Relaxed structures from a DFT study of these cases:
- an As dangling bond (backed by two Ga and one As) with added OH near the interface of Al2O3 on As-terminated GaAs(001)
- an As dangling bond (backed by two Ga and one As) near the interface of Al2O3 on As-terminated GaAs(001)

They can include metastable forms and reference structures, such as a clean host or a free molecule. Learned potentials proposed many of the starting structures, and made any amorphous part.

A periodic cell (Al56As56Ga48H4O79, charge -1, net moment 1 μB), relaxed in HSE06:
243
Lattice="11.3358 0 0 0 11.3358 0 -0.0883 -0.3394 31.3893" pbc="T T T"
As 3.605 3.53 0.232
As 1.038 6.486 0.244
As 7.515 7.191 0.33
As 1.054 0.424 0.395
H 11.319 5.428 0.511
As 10.162 10.036 0.535
As 4.896 10.072 0.718
As 6.508 0.53 1.036
Ga 8.523 5.164 1.367
Ga 11.223 2.39 1.533
Ga 5.348 2.687 1.709
Ga 2.656 5.255 1.674
Ga 11.247 8.099 1.708
Ga 5.891 8.087 1.875
Ga 2.827 11.006 1.855
Ga 8.524 10.825 2.165
As 7.063 3.896 3.015
As 1.299 3.783 3.119
As 9.828 6.608 3.077
As 4.2 6.689 3.051
As 1.427 9.446 3.169
As 4.196 1.109 3.286
As 9.937 1.107 3.27
As 7.09 9.426 3.512
Ga 11.263 5.243 4.527
Ga 5.631 5.279 4.487
Ga 2.723 2.492 4.65
Ga 8.429 2.501 4.575
Ga 2.818 8.043 4.587
Ga 0.015 10.918 4.587
Ga 8.555 7.947 4.714
Ga 5.61 10.97 4.706
As 7.065 1.064 6.046
As 4.219 3.898 5.997
As 9.85 3.885 6.029
As 1.379 6.634 5.991
As 4.177 9.507 6.046
As 9.94 9.495 6.032
As 1.375 1.006 6.059
As 7.016 6.617 6.057
Ga 11.27 2.436 7.432
Ga 5.621 2.475 7.432
Ga 2.802 5.277 7.448
Ga 0.009 8.081 7.431
Ga 5.631 8.109 7.44
Ga 8.493 10.933 7.427
Ga 8.447 5.251 7.486
Ga 2.79 10.935 7.483
As 4.227 1.045 8.864
As 9.88 1.02 8.882
As 1.371 3.847 8.859
As 7.028 3.848 8.901
As 4.21 6.71 8.877
As 9.889 6.701 8.857
As 1.38 9.498 8.887
As 7.059 9.53 8.857
Ga 2.8 2.449 10.29
Ga 8.456 2.436 10.303
Ga 5.636 5.309 10.294
Ga 11.287 5.272 10.274
Ga 2.802 8.114 10.318
Ga 8.479 8.113 10.282
Ga 11.29 10.911 10.289
Ga 5.663 10.98 10.278
As 1.383 0.997 11.679
As 4.217 3.905 11.703
As 9.83 3.909 11.71
As 1.372 6.668 11.715
As 7.077 6.702 11.729
As 9.855 9.525 11.738
As 4.23 9.574 11.688
As 7.077 1.027 11.753
Ga 11.244 2.417 13.011
Ga 5.682 2.535 13.101
Ga 11.252 8.053 13.113
Ga 5.681 8.19 13.074
Ga 2.828 10.974 13.142
Ga 2.793 5.281 13.165
Ga 8.442 5.298 13.242
Ga 8.483 10.947 13.222
As 1.344 3.744 14.441
As 4.253 1.161 14.488
As 4.286 6.788 14.498
As 1.371 9.466 14.468
As 9.944 1.068 14.553
As 7.025 9.514 14.627
As 7.029 3.862 14.69
As 9.893 6.705 14.677
Ga 11.216 5.016 15.915
Ga 2.828 8.154 15.92
Ga 0.101 10.95 15.915
Ga 5.655 11.113 15.918
Ga 2.79 2.472 15.985
Ga 5.485 5.291 16.024
Ga 8.528 2.412 16.098
Ga 8.529 8.207 16.138
As 1.928 6.038 17.002
As 3.682 10.193 17.162
As 9.542 10.155 17.153
As 1.852 0.593 17.399
As 3.691 4.326 17.429
As 10.112 3.584 17.524
As 7.037 6.678 17.518
As 7.028 1.011 17.56
H 5.932 2.1 17.723
H 1.473 6.301 18.42
Al 8.694 5.217 18.607
Al 10.026 9.861 19.428
Al 4.23 10.28 19.513
O 9.729 6.131 19.703
Al 6.381 7.411 19.735
O 10.889 8.351 19.961
O 5.053 8.746 20.018
O 5.298 0.309 20.1
O 8.398 10.158 20.13
O 8.181 4.36 20.171
O 2.223 7.505 20.241
O 2.563 10.325 20.185
Al 7.265 0.152 20.3
O 2.723 2.007 20.276
Al 1.474 0.588 20.432
O 5.476 3.268 20.434
Al 1.178 9.092 20.405
O 0.059 10.671 20.415
O 5.111 6.28 20.458
O 8.249 1.627 20.573
Al 4.438 1.816 20.589
O 0.255 1.982 20.619
O 0.352 4.653 20.635
Al 3.928 7.576 20.719
Al 7.242 3.092 20.836
O 2.838 4.699 20.812
Al 1.547 5.926 20.809
O 7.733 7.772 20.796
Al 9.883 4.785 20.941
Al 9.581 7.444 20.926
Al 1.529 3.287 20.958
Al 4.587 4.718 21.145
Al 9.981 1.684 21.301
Al 7.863 9.263 21.871
O 9.688 3.294 22.072
O 9.597 8.925 22.143
O 7.206 10.949 22.128
O 9.733 6.085 22.184
O 1.053 9.068 22.175
O 1.778 0.65 22.292
O 4.408 1.723 22.357
O 3.755 7.75 22.45
Al 10.925 10.137 22.396
O 10.142 0.417 22.496
O 1.322 6.391 22.519
O 7.008 2.935 22.609
O 1.485 3.476 22.894
O 4.848 4.571 22.854
O 4.148 10.274 22.928
Al 3.409 0.416 23.028
Al 2.064 7.935 23.037
O 6.67 8.555 23.17
Al 4.929 8.842 23.28
Al 8.571 3.095 23.431
Al 5.454 2.619 23.468
Al 1.359 1.832 23.582
Al 1.304 5.088 23.72
Al 7.522 0.255 23.762
Al 9.536 5.975 23.915
O 8.65 1.576 24.227
O 11.203 10.344 24.188
O 6.031 0.971 24.391
O 8.485 4.551 24.362
Al 10.065 0.437 24.536
O 2.756 1.162 24.493
O 8.759 7.439 24.461
O -0.034 1.848 24.591
Al 4.598 5.096 24.586
O 2.756 5.645 24.586
O 8.657 10.446 24.571
O 11.096 5.406 24.658
O 2.047 8.514 24.683
Al 6.731 7.716 24.83
O 4.938 3.36 24.944
O 4.917 8.292 24.948
O 6.281 5.983 25.006
Al 9.116 8.925 25.365
Al 0.769 9.553 25.422
Al 7.495 4.949 25.827
Al 3.47 9.068 25.825
Al 5.629 0.418 26.045
O 4.27 10.646 25.963
Al 2.875 0.599 26.193
O 7.565 8.557 26.267
O 10.722 8.791 26.319
O 10.365 0.518 26.443
Al -0.01 2.025 26.386
Al 2.733 6.081 26.38
O 1.941 10.386 26.365
O 4.153 5.089 26.468
Al 10.819 5.169 26.511
O 8.981 5.667 26.594
Al 4.723 3.434 26.721
O 4.458 1.576 26.831
O 1.725 1.949 26.759
O 10.595 3.503 26.94
O 6.551 3.888 26.931
O 6.959 0.15 27.032
O 1.144 5.651 26.957
O 3.16 7.728 26.968
Al 7.707 8.434 27.999
Al 10.396 0.295 28.208
Al 11.087 8.71 28.166
O 3.707 3.209 28.395
Al 8.826 5.701 28.377
Al 1.757 2.416 28.511
O 7.41 6.762 28.483
O 11.231 1.788 28.624
O 10.549 5.546 28.608
O 9.374 8.638 28.646
Al 4.436 1.458 28.744
Al 6.797 3.647 28.703
O 1.036 7.651 28.704
O 0.256 10.356 28.654
Al 6.932 0.246 28.773
Al 2.967 7.75 28.767
O 8.866 -0.02 28.934
O 8.469 4.072 28.867
Al 1.042 5.773 28.912
O 2.667 0.924 28.965
O 6.182 2.047 28.985
Al 10.545 3.536 29.006
O 5.128 -0.152 29.061
O 1.047 3.92 29.114
O 2.899 5.937 29.074
O 7.01 9.519 29.204
O 5.633 4.899 29.349
O 4.84 7.797 29.281
O 2.998 9.467 29.36
Al 3.891 4.53 29.62
Al 1.81 10.787 29.552
Al 6.096 6.587 29.738
Al 4.853 9.566 29.69
Al 8.668 9.852 29.984
O 7.357 0.27 30.747
H 8.003 1.012 30.893
As 9.545 3.028 31.374

A periodic cell (Al56As56Ga48H4O79, charge -2), relaxed in HSE06:
243
Lattice="11.3358 0 0 0 11.3358 0 -0.0883 -0.3394 31.3893" pbc="T T T"
As 3.679 3.481 0.272
As 1.072 6.447 0.266
As 7.514 7.282 0.265
As 0.864 0.378 0.403
As 10.291 10.057 0.547
As 6.676 0.517 0.557
H 0.017 5.408 0.591
As 4.897 10.154 0.728
Ga 8.482 5.247 1.331
Ga 5.503 2.508 1.631
Ga 11.153 2.46 1.573
Ga 2.715 5.225 1.67
Ga 0.006 8.05 1.758
Ga 5.887 8.155 1.826
Ga 2.794 10.981 1.863
Ga 8.462 11.002 2.046
As 7.063 3.91 2.975
As 4.228 6.717 3.03
As 1.298 3.815 3.122
As 9.809 6.644 3.072
As 4.161 1.142 3.239
As 1.428 9.459 3.214
As 9.92 1.141 3.277
As 7.129 9.509 3.424
Ga 5.641 5.288 4.451
Ga 11.256 5.277 4.514
Ga 2.723 2.509 4.624
Ga 8.418 2.559 4.557
Ga 2.855 8.048 4.589
Ga -0.006 10.949 4.591
Ga 5.603 11.008 4.62
Ga 8.536 8.018 4.674
As 1.376 1.033 6.049
As 7.047 1.096 6.008
As 4.216 3.925 5.976
As 9.855 3.915 6.023
As 1.381 6.66 5.982
As 7.02 6.652 6.021
As 4.206 9.543 6.02
As 9.93 9.523 6.031
Ga 5.619 2.504 7.408
Ga 11.273 2.463 7.421
Ga 2.806 5.3 7.433
Ga 0.013 8.111 7.42
Ga 5.639 8.133 7.418
Ga 8.476 10.975 7.401
Ga 8.449 5.292 7.463
Ga 2.803 10.958 7.457
As 4.231 1.072 8.85
As 9.895 6.729 8.847
As 7.062 9.559 8.842
As 9.874 1.048 8.865
As 1.375 3.873 8.851
As 7.031 3.881 8.88
As 4.214 6.739 8.861
As 1.39 9.527 8.873
Ga 2.805 2.474 10.278
Ga 8.456 2.468 10.289
Ga 5.64 5.336 10.278
Ga 11.292 5.298 10.266
Ga 2.807 8.139 10.306
Ga 8.484 8.145 10.268
Ga 11.291 10.94 10.269
Ga 5.666 11.007 10.266
As 1.384 1.023 11.665
As 7.083 1.053 11.745
As 4.223 3.931 11.691
As 9.833 3.933 11.703
As 1.378 6.694 11.709
As 7.082 6.731 11.713
As 4.236 9.599 11.68
As 9.863 9.552 11.727
Ga 11.247 2.438 13.007
Ga 5.687 2.562 13.095
Ga 11.258 8.079 13.109
Ga 5.691 8.216 13.069
Ga 2.829 10.999 13.131
Ga 2.802 5.306 13.161
Ga 8.444 5.327 13.232
Ga 8.491 10.971 13.217
As 1.348 3.769 14.434
As 4.256 1.183 14.476
As 4.3 6.813 14.495
As 1.379 9.491 14.461
As 9.951 1.086 14.553
As 7.034 9.536 14.627
As 7.034 3.892 14.681
As 9.893 6.732 14.671
Ga 11.219 5.043 15.91
Ga 2.842 8.183 15.914
Ga 0.111 10.968 15.922
Ga 5.664 11.145 15.912
Ga 2.792 2.492 15.979
Ga 5.497 5.32 16.034
Ga 8.529 2.435 16.091
Ga 8.535 8.229 16.154
As 1.931 6.072 16.989
As 3.699 10.215 17.167
As 9.566 10.163 17.176
As 1.867 0.613 17.396
As 3.689 4.353 17.422
As 7.03 1.043 17.549
As 10.122 3.603 17.514
As 7.053 6.686 17.548
H 5.935 2.135 17.692
H 1.489 6.351 18.405
Al 8.705 5.208 18.645
Al 10.024 9.848 19.463
Al 4.232 10.27 19.534
O 9.724 6.117 19.755
Al 6.376 7.404 19.774
O 10.879 8.333 19.991
O 5.04 8.73 20.031
O 5.309 0.296 20.122
O 8.394 10.143 20.142
O 8.187 4.331 20.188
O 2.565 10.307 20.199
O 2.722 1.983 20.311
O 2.219 7.478 20.267
Al 7.266 0.121 20.372
Al 1.173 9.071 20.431
O 0.073 10.652 20.424
Al 1.475 0.567 20.491
O 5.473 3.256 20.457
O 5.106 6.267 20.491
O 8.245 1.604 20.6
Al 4.44 1.8 20.626
O 0.254 1.961 20.659
O 0.348 4.633 20.67
O 2.839 4.676 20.849
Al 3.922 7.565 20.758
O 7.719 7.76 20.846
Al 7.241 3.072 20.866
Al 1.546 5.903 20.857
Al 1.524 3.265 21.008
Al 9.878 4.773 21
Al 9.575 7.429 20.98
Al 4.588 4.704 21.187
Al 9.977 1.664 21.343
Al 7.849 9.224 21.963
O 9.677 3.274 22.106
O 9.714 6.068 22.241
O 9.594 8.905 22.172
O 1.055 9.042 22.197
O 7.199 10.922 22.163
O 1.79 0.628 22.334
O 4.416 1.711 22.389
Al 10.928 10.102 22.449
O 10.149 0.382 22.511
O 3.749 7.738 22.485
O 7.002 2.913 22.63
O 1.313 6.368 22.555
O 1.474 3.451 22.934
O 4.86 4.549 22.891
O 4.161 10.259 22.951
Al 3.425 0.403 23.075
Al 2.056 7.908 23.081
O 6.659 8.546 23.238
Al 4.92 8.821 23.346
Al 5.448 2.63 23.504
Al 8.557 3.086 23.472
Al 1.356 1.806 23.63
Al 7.509 0.24 23.798
Al 1.29 5.069 23.773
Al 9.509 5.96 23.993
O 8.65 1.551 24.232
O 11.214 10.316 24.222
O 6.027 0.965 24.431
O 8.443 4.535 24.395
O 2.77 1.165 24.529
O 8.739 7.443 24.498
Al 10.05 0.393 24.558
O -0.035 1.781 24.634
Al 4.615 5.097 24.637
O 2.764 5.636 24.598
O 8.649 10.42 24.562
O 11.083 5.369 24.689
O 2.037 8.482 24.717
Al 6.739 7.727 24.945
O 4.936 3.353 24.987
O 4.902 8.279 25.009
O 6.282 5.984 25.059
Al 9.117 8.92 25.423
Al 0.755 9.512 25.482
Al 7.49 4.951 25.91
Al 3.455 9.067 25.88
O 4.3 10.637 25.997
Al 5.632 0.437 26.098
Al 2.884 0.577 26.216
O 7.595 8.613 26.337
O 10.71 8.771 26.335
Al -0.068 1.925 26.441
Al 2.732 6.076 26.397
O 1.979 10.355 26.36
O 10.277 0.452 26.455
O 4.158 5.098 26.492
Al 10.796 5.111 26.569
O 8.994 5.635 26.594
O 1.671 1.836 26.831
Al 4.716 3.44 26.773
O 4.425 1.567 26.875
O 10.555 3.42 26.928
O 1.163 5.574 26.949
O 6.531 3.871 26.987
O 3.126 7.72 27.006
O 6.982 0.259 27.097
Al 7.936 8.505 28.101
Al 10.269 0.101 28.21
Al 10.903 8.656 28.257
O 3.734 3.232 28.407
Al 8.878 5.946 28.402
O 7.225 6.821 28.351
O 9.317 9.91 28.41
O 10.598 5.362 28.545
O 11.093 1.683 28.628
Al 1.58 2.294 28.572
O 9.478 7.616 28.56
O 0.325 10.318 28.646
O 0.986 7.61 28.73
Al 6.765 0.362 28.803
Al 4.352 1.522 28.811
Al 6.783 3.729 28.768
Al 2.878 7.744 28.803
O 8.429 4.253 28.925
Al 1.026 5.715 28.872
Al 10.468 3.549 28.956
O 5.036 -0.128 29.052
O 2.608 0.947 29.121
O 6.128 2.101 29.077
O 2.86 5.912 29.109
O 1.023 3.827 29.159
O 4.75 7.825 29.328
O 7.043 9.616 29.297
O 5.588 4.934 29.426
O 2.944 9.467 29.401
O 8.605 0.599 29.456
Al 3.859 4.518 29.648
Al 6.054 6.648 29.641
Al 1.761 10.754 29.563
Al 4.771 9.581 29.73
H 8.704 1.337 30.129
Al 8.566 10.154 30.116
As 9.539 3.114 31.374
